PtPoBr2 [P21/m] / r2SCAN+rVV10 / number of electrons in occupied 5d states per Pt atom 8.8 / occupied Pt 5d band center relative to the valence band maximum -3.04 eV / number of electrons in occupied 6p states per Po atom 3.4 / occupied Po 6p band center relative to the valence band maximum -3.89 eV / number of electrons in occupied 4p states per Br atom 5.4 / occupied Br 4p band center relative to the valence band maximum -2.73 eV
PdRh2Y4 [R-3m, rhombohedral] / r²SCAN / volume-specific absorption cross-section σ_abs/V of a small sphere in H₂O (400–700 nm) 22 μm²/μm³ / volume-specific absorption cross-section σ_abs/V of a small sphere in H₂O (700–1350 nm) 6.5 μm²/μm³
UCs2SBr5 [I4mm, tetragonal] / r2SCAN+U / formation energy from the elements -1.7 eV per atom
elpasolite Cs2NaLaF6 [Fm-3m] / r²SCAN / electric field gradient V_zz at Cs 0.00 ×10²¹ V/m² / electric field gradient V_zz at Na 0.00 ×10²¹ V/m² / electric field gradient V_zz at La 0.00 ×10²¹ V/m² / electric field gradient V_zz at F -0.20 ×10²¹ V/m² / asymmetry parameter η of the F EFG tensor 0.00
Ra2ScAmO6 [Fm-3m] / r²SCAN / number of electrons in occupied 3d states per Sc atom 1.2 / occupied Sc 3d band center relative to the valence band maximum -2.75 eV / number of electrons in occupied 6d states per Am atom 1.6 / occupied Am 6d band center relative to the valence band maximum -3.33 eV / number of electrons in occupied 5f states per Am atom 5.8 / occupied Am 5f band center relative to the valence band maximum -1.31 eV
Nb2TaTi4Hf2 [P-1, triclinic] / r²SCAN / plasma frequency 2.33 eV / v_F,rms 1.93 ×10⁵ m/s / ρ_0 × λ 19.3 ×10⁻¹⁶ Ω m² / smallest principal plasma frequency 1.81 eV / maximum plasma frequency 2.94 eV / ρ_0λ along the best axis 13.2 ×10⁻¹⁶ Ω m²
Ni8ZrY3 [R3m, rhombohedral] / r²SCAN / number of electrons in occupied 4d states per Y atom 2.4 / centroid of the occupied Y 4d PDOS (E_F = 0) -2.71 eV / number of electrons in occupied 4d states per Zr atom 3.1 / centroid of the occupied Zr 4d PDOS (E_F = 0) -2.57 eV / number of electrons in occupied 3d states per Ni atom 8.8 / centroid of the occupied Ni 3d PDOS (E_F = 0) -2.08 eV
MgCrSF5 [P1] / r2SCAN+U / modulus of rigidity (G) 4.5 GPa / E 12.2 GPa / transverse contraction ratio 0.34 / density 2.33 g cm⁻³ / B 7.4 GPa / universal anisotropy index A^U 11
Zn7Cu4Mn [P-1, triclinic] / r²SCAN / formation energy from the elements -0.1 eV per atom
Zn3PtPd4 [Pmmm, orthorhombic] / r²SCAN / plasma frequency 5.27 eV / v_F,rms 7.21 ×10⁵ m/s / ρ_0 × λ 13.3 ×10⁻¹⁶ Ω m² / smallest principal plasma frequency 4.68 eV / maximum plasma frequency 6.04 eV / ρ_0λ along the best axis 10.6 ×10⁻¹⁶ Ω m²
Zn5Ir6Hf [Cmmm, orthorhombic] / r²SCAN / mean atoms-in-molecules (AIM) basin volume for Hf 10.9 Å3 / mean atoms-in-molecules (AIM) basin volume for Ir 18.3 Å3 / mean atoms-in-molecules (AIM) basin volume for Zn 9.8 Å3
C20H23N3O7 [P1] / r2SCAN+rVV10 / calculated direct band gap 2.19 eV
Ir2MoTa [P4/mmm, tetragonal] / r²SCAN / R at λ = 450 nm 54 % / R at λ = 550 nm 55 % / R at λ = 633 nm 53 % / R at λ = 650 nm 52 %
Be3N2 [Ia-3] / r²SCAN / number of electrons in occupied 2p states per N atom 4.3 / occupied N 2p band center relative to the valence band maximum -3.19 eV
Mn3SnO6 [Pc] / r2SCAN+U / maximum local spin magnetic moment μ_spin within a sphere 4.14 Bohr magnetons / avg. spin splitting (VBM − 1 eV to VBM) 0.018 eV / average spin splitting in the lowest 1 eV of unoccupied states 0.017 eV
Mn2Te2Se [R-3m, rhombohedral] / HSE06 / calculated bandgap energy 0.0 eV
MnNaI4 [C2/m, monoclinic] / r2SCAN+U+rVV10 / electric field gradient V_zz at Na 0.33 ×10²¹ V/m² / asymmetry parameter η of the Na EFG tensor 0.86 / size of the Na NMR quadrupolar coupling C_Q 0.825 MHz / highest nuclear quadrupole resonance frequency of sodium 0.460 MHz / electric field gradient V_zz at Mn -1.38 ×10²¹ V/m² / asymmetry parameter η of the Mn EFG tensor 0.39
AlK2CsF6 [P21/c, monoclinic] / r2SCAN + SOC / spin splitting of the valence band 0.00 meV / linear-in-k valence-band spin-splitting parameter 0.00 eV Å / magnitude of the conduction-band spin splitting 0.00 meV / CB spin-splitting coefficient α 0.00 eV Å
MgCuCsS2 [Cmme, orthorhombic] / r2SCAN+rVV10 / nearest-neighbour Cu–S distance 2.15 Å / nearest-neighbour Mg–S distance 2.46 Å / nearest-neighbour Cs–S distance 3.53 Å
CsAgMgS2 [Cmme] / r2SCAN+rVV10 / nearest-neighbour Ag–S distance 2.37 Å / nearest-neighbour Mg–S distance 2.46 Å / nearest-neighbour Cs–S distance 3.56 Å
Ce2AgS4 [Fdd2] / r²SCAN / calculated bandgap energy 0.0 eV
ThSi2-type BaGe2 / r²SCAN / mean atoms-in-molecules (AIM) basin volume for Ba 28.0 Å3 / mean atoms-in-molecules (AIM) basin volume for Ge 28.3 Å3
Mn4O7F [Cc] / r2SCAN+U / calculated bandgap energy 0.6 eV
AlZnNi3Ca [P2/m, monoclinic] / r²SCAN / R at λ = 450 nm 54 % / R at λ = 550 nm 59 % / R at λ = 633 nm 58 % / R at λ = 650 nm 58 %
GdSbI6 [C2, monoclinic] / r2SCAN+rVV10 / mean net atomic charge of Gd from Bader analysis 1.87 e / mean net atomic charge of Sb from Bader analysis 1.06 e / mean net atomic charge of I from Bader analysis -0.49 e
Ni16MgSr2 [R3m, rhombohedral] / r²SCAN / net magnetic moment μ 0.5 μ_B/atom
TiMgTlBr6 [Cc, monoclinic] / HSE06 / largest unsigned sphere-projected magnetic moment among titanium sites 0.87 Bohr magnetons
BaNiSe2O6 [Pnma, orthorhombic] / HSE06 / calculated direct band gap 5.18 eV
Tl2CaP4O12 [I-4] / r²SCAN / electron effective mass 1.30 mₑ
NaTlSn2Se4 [P2/m] / HSE06 / calculated bandgap energy 0.0 eV
AuF2 [Cmce, orthorhombic] / r2SCAN+rVV10 shifted to the HSE06 gap / RI at 589 nm (along a) 3.49 / real part of the refractive index for E ∥ b at 589 nm 1.79 / refractive index n in the crystallographic c direction at λ = 589 nm 3.12
SnAlMg14 [Amm2, orthorhombic] / r²SCAN / nearest-neighbour Mg–Al distance 3.09 Å / first-neighbor distance r(Mg–Mg) 3.10 Å / nearest-neighbour Mg–Sn distance 3.11 Å